Computed values

the reaction Ru(chd)(CO)2* → Ru(CO)2* + chd* on Ru(0001), chd: 1,3-cyclohexadiene by harmonic transition-state theory on RPBE//rev-vdW-DF2 (remark: DFT didn't follow the whole path; the saddle is mainly another motion than the bond's breaking) => log₁₀ of the forward rate constant kf (s⁻¹) at 200 °C -0.6, log₁₀ of the forward rate constant kf (s⁻¹) at 300 °C 1.9, log₁₀ of the forward rate constant kf (s⁻¹) at 400 °C 3.7, log10 of the backward rate constant in site⁻¹ s⁻¹ at 300 °C and unit coverages 5.0
dissociation of adsorbed AlF into adsorbed Al and F on Mo(111) by harmonic transition-state theory on rev-vdW-DF2 (remark: this method missed its lab check on barriers) => log₁₀ of the forward rate constant kf (s⁻¹) at 200 °C 8.7, log₁₀ of the forward rate constant kf (s⁻¹) at 300 °C 9.4, log₁₀ of the forward rate constant kf (s⁻¹) at 400 °C 9.9, log10 of the backward rate constant in site⁻¹ s⁻¹ at 300 °C and unit coverages 10.7, log10 of the reactive uptake coefficient per gas-surface collision at T = 300 °C 0.0